Simulation summary

H-phase Ti2AlN, (10-10) slab, terminated by 2 N, with Ti2Al beneath and, on the other side, Ti2Al-terminated, with Ti2Al beneath by r2SCAN -> mean surface energy 2.51 J/m², mean tensile surface stress averaged over directions 0.1 N/m
Cs2MgCl4 (Pnma), (101) surface, ending in half a plane of Cl over half a plane of Cl and CsMg, from the bulk band edges by HSE06 -> ionization energy 8.2 eV